Within DD-RSH-CAM, an O interstitial (O_i) in ordered Mg0.5Zn0.5Se [P-4m2, #115] (ordered alloy) is found to have a shortest O–Se separation, defect charge +1 of 1.73 Å, a shortest O–Se separation, defect charge 0 of 1.81 Å and a shortest O–Mg separation, defect charge -2 of 1.93 Å.